When W3MoO12 in I4mm is calculated with TASK (remark: doubtful), the imaginary refractive index (589 nm) is 0.112.
When PtNi3SiGe in P-6m2 is calculated with r²SCAN (remark: doubtful: two programs disagree under PBEsol), the imaginary refractive index (589 nm) is 2.622 and the imaginary refractive index (193 nm) is 1.963.
When Lu₃ScSb₄ in No. 221 is calculated with r²SCAN (remark: doubtful), the imaginary refractive index (589 nm) is 1.763.
We ran HSE06+D3(BJ) on HfZrSnS₃Se₃ in No. 8 (in the unit cell of HfZrTiS₃Se₃) (remark: doubtful) and found that its imaginary refractive index (589 nm) is 0.608.
We ran r²SCAN on Mo2N in I41/amd (remark: doubtful: two programs disagree under PBEsol) and found that its imaginary refractive index (589 nm) is 3.342 and its imaginary refractive index (193 nm) is 2.526.
When GeAsS₃ in No. 12 is calculated with GW (G0W0 from PBE) (remark: doubtful), the imaginary refractive index (589 nm) is 0.000.
We ran GGA-PBEsol on Hg₂BiSbO₆ in No. 148 (remark: doubtful: two programs disagree under PBEsol) and found that its imaginary refractive index (589 nm) is 0.784.
We ran GGA-PBEsol on Li₄CdN₂ in No. 12 (+2.4% isotropic strain within the (0001) plane) (remark: doubtful) and found that its imaginary refractive index (589 nm) is 0.701.
We ran r²SCAN on W₃CrO₁₂ in No. 107 (remark: doubtful) and found that its imaginary refractive index (589 nm) is 0.898.
When In₅GaAs₃Sb₃ in No. 25 (-0.75% isotropic strain within the (100) plane) is calculated with GGA-PBEsol (remark: doubtful), the imaginary refractive index (589 nm) is 1.575.
We ran mTASK on ordered Ca₂AlGeAs₀.₅P₀.₅ in No. 6 (in the unit cell of Sr₄Al₂Ge₂AsP) (remark: doubtful) and found that its imaginary refractive index (589 nm) is 0.709.
We ran r2SCAN+D3(BJ) on Sc₃SbSe₂Te₄ in No. 6 (remark: doubtful) and found that its imaginary refractive index (589 nm) is 1.592.
We ran r²SCAN on Hf₆CoGa₂ in No. 189 (16 GPa) (remark: doubtful: two programs disagree under PBEsol) and found that its imaginary refractive index (589 nm) is 2.737 and its imaginary refractive index (193 nm) is 2.288.
When V2In in Cmcm is calculated with r²SCAN (remark: doubtful: two programs disagree under PBEsol), the imaginary refractive index (589 nm) is 3.161.
When Hf₄InC₃ in No. 194 is calculated with r²SCAN (remark: doubtful: two programs disagree under PBEsol), the imaginary refractive index (589 nm) is 2.786.
When Hf₂VS₆ in No. 148 (2 GPa) is calculated with rev-vdW-DF2 (remark: doubtful), the imaginary refractive index (589 nm) is 1.822.